First-principles data

DFT-PBEsol gives rhombohedral Ta-Zr-Pd-Pt compound Ta$_6$Zr$_6$PdPt$_3$ (No. 146) a calculated VBM–CBM gap of 0.0 eV.

HLE17 predicts that tetragonal CdPbSeTe (No. 115) (using the HgCdSeTe cell parameters) has a calculated VBM–CBM gap of 1.2 eV.

DFT-PBEsol gives rhombohedral Nb-Cu-Al compound Nb$_2$CuAl$_3$ (No. 166) a calculated VBM–CBM gap of 0.0 eV.

evGW0@r²SCAN gives Mg2GeO4 (Imma) a calculated VBM–CBM gap of 6.4 eV. When Mg2GeO4 (spinel, Fd-3m) is measured, the optical gap is 5.1 eV (film, spectroscopic ellipsometry).

rev-vdW-DF2 predicts that trigonal zirconium titanium selenide (ZrTi$_2$Se$_6$) (No. 162) (using the ZrSn$_2$Se$_6$ cell parameters) has a calculated VBM–CBM gap of 0.0 eV.

DFT-HSE06 predicts that triclinic zinc tungsten oxide (ZnWO$_4$) (No. 1) has a calculated VBM–CBM gap of 3.0 eV.

DFT-PBEsol gives monoclinic Mn-Fe-Co compound Mn$_2$Fe$_3$Co$_2$ (No. 8) (applied [010]–[001] shear of +3.6%) a calculated VBM–CBM gap of 0.0 eV.

PBEsol+DMFT gives MnRhPt6 (I4/mmm) a calculated VBM–CBM gap of 0.0 eV.

DFT-PBEsol predicts that In2SnS (Pmn21) (on the lattice of In2SnSe) has a calculated VBM–CBM gap of 0.0 eV.

DFT-HSE06 predicts that cubic ordered Ta$_{0.625}$Nb$_{0.375}$ (No. 229) has a calculated VBM–CBM gap of 0.0 eV.

DFT-HSE06 predicts that Ca6SnSiO2 (P4/mmm) (-1.2% biaxial strain in the (110) plane) has a calculated VBM–CBM gap of 0.3 eV.

DFT-r2SCAN gives rhombohedral strontium telluride (Sr$_4$Te$_3$) (No. 166) (uniaxially strained by -1.6% along [1-100]) a calculated VBM–CBM gap of 0.0 eV.

SCAN0 predicts that orthorhombic HMgOF (No. 31) has a calculated VBM–CBM gap of 8.1 eV.

DFT-r2SCAN predicts that Ca3In2O6 (I4/mmm) has a calculated VBM–CBM gap of 1.5 eV.

revTPSS gives TiAu3 (Pmmn) a calculated VBM–CBM gap of 0.0 eV.

HISS predicts that trigonal lanthanum cerium copper silicide (LaCeCu$_2$Si$_2$) (No. 164) has a calculated VBM–CBM gap of 0.0 eV.

DD-RSH-CAM gives alpha-cristobalite SiO$_2$ (applied [001]–[110] shear of +3%) a calculated VBM–CBM gap of 10.8 eV. As measured, unstrained SiO2 (α-quartz, P3121) has a band gap of 8.9 eV.

DFT-HSE06 predicts that monoclinic copper indium iodide (CuInI$_4$) (No. 12) has a calculated VBM–CBM gap of 0.6 eV.

DFT-PBEsol predicts that DyCu₂Si₂ (I4/mmm) (+1% uniaxial strain parallel to [001]) has a calculated VBM–CBM gap of 0.0 eV.

DFT-HSE06 predicts that Mg2Cd3Se5 (I-4m2) has a calculated VBM–CBM gap of 2.2 eV.

DFT-HSE06 predicts that hexagonal V-Pt compound VPt$_3$ (No. 194) (magnetic moments reversed on every other (0001) plane) has a calculated VBM–CBM gap of 0.0 eV.

vdW-DF3-opt1 predicts that trigonal Cd$_3$MgS$_3$Te (No. 156) has a calculated VBM–CBM gap of 0.0 eV.

HLE17 gives orthorhombic Pt$_3$Ti$_3$GeSi$_2$ (No. 44) a calculated VBM–CBM gap of 0.8 eV.

AM05 predicts that kesterite ZnAg$_2$SiS$_4$ (biaxially strained by -3% in the (001) plane) has a calculated VBM–CBM gap of 1.8 eV. Experimentally, unstrained ZnAg2SiS4 (Pc) has an optical gap of 3.28 eV.